Computed values

A surface Ru atom (bonded to 9 Ru, and to Si of the adsorbate; level with the adsorbate-free surface's top heavy atom; one of 2 alike) beside intact adsorbed SiCl2 on pristine Ru(0001) (coverage 0.99 per nm²) was studied in r2SCAN ΔSCF on r2SCAN+rVV10 geometries (remark: its lab check passed, but had no case like this; at best metastable, as a reacted form is lower), where its Ru 3d5/2 binding energy (referenced to the Fermi level, calibrated to one measured line) equals 279.59 eV, its EB(Ru 3d5/2) − EB(substrate Ru 3d5/2) equals -0.41 eV, its ΔBE_initial(Ru 3d5/2) vs. substrate peak equals -0.42 eV and its core-hole screening contribution to the Ru 3d5/2 BE shift relative to the substrate signal equals 0.01 eV.